| Formula | Symmetry | System | Method | Remark | Result | experiment |
|---|---|---|---|---|---|---|
| PbTiGe₄O₁₂ | #162 | - | HSE06 | - | computed band gap in the presence of spin-orbit coupling 2.89 eV | - |
| ordered Hf₀.₅Ti₀.₅O₂ | #13 | - | r²SCAN | - | density ρ 7.26 g/cc; energy relative to competing phases 19 meV/atom; cohesive energy per atom 7.28 eV atom⁻¹ | Hf0.5Ti0.5O2 (Pbcn): density = 7.21 g/cm³ |
| pyrochlore Sm₂Pt₂O₇ | - | - | r²SCAN | 4f levels left out | computed minimum vertical gap between the valence and conduction bands 1.94 eV; computed band gap in the presence of spin-orbit coupling 1.44 eV | - |
| Zr₃FeAl₅ | #164 | (112̄0) face | r²SCAN | - | work function φ 4.25 eV | - |
| RuIr₃Zn₁₂ | #187 | - | r²SCAN | - | computed band gap 0.00 eV | - |
| dehydroxylated pyrophyllite (Al₂Si₄O₁₁) | - | - | r2SCAN+U+rVV10 | - | density ρ 2.62 g/cc | - |
| Pa3AsN4 | R-3m | - | r²SCAN | - | incompressibility 170 GPa | - |
| Ca2Cu2Ga | Immm | - | derived from r2SCAN, and from the RPA on the lowest face (on RPBE's orbitals, with r2SCAN's relaxation) | - | product of shear modulus and interatomic spacing divided by the surface energy in the random phase approximation 9.3 | - |
| Sc₂Sn₃Cl₁₂ | #6 | - | HSE06 | - | computed minimum vertical gap between the valence and conduction bands 3.85 eV; computed band gap in the presence of spin-orbit coupling 3.78 eV | - |
| Cs3Sc8Zr3Se16 | R3m | - | PBEsol | - | density ρ 5.12 g/cc; energy relative to competing phases 43 meV/atom; Fermi-level density of states 0.29 per eV per atom | - |
| SrBe₄O₅ | #5 | (001) face | the study of adsorption in HSE06+D4 (starting from r2SCAN's structures) | - | fluorine adsorption energy E_ads at the HSE06-D4 level 1.86 eV | - |
| indium(III) borate (InBO₃) | #63 | - | r2SCAN+rVV10 | - | density ρ 5.31 g/cc; cohesive energy per atom 5.78 eV atom⁻¹ | - |
| calcium gadolinium aluminum oxide (CaGdAlO₄) | #107 | - | r²SCAN | - | elastic shear modulus 111 GPa; elastic modulus (E) 276 GPa | - |
| Ni7Al2O10 | P-1 | - | r2SCAN+U | - | enthalpy of formation -1.75 eV atom⁻¹ | - |
| Li₇AgCo₈C₃₂O₃₂ | #160 | (0001) face, ISPIN = 1 | r²SCAN | - | specific surface energy 0.10 J m⁻² | - |
| Fe₂₂GaB₆ | #225 | (111) face | RPBE | on the Fe6Ga side of (111), next to Fe and Ga | RPBE dissociative adsorption energy of N₂ (adjacent fragments) -0.49 eV | - |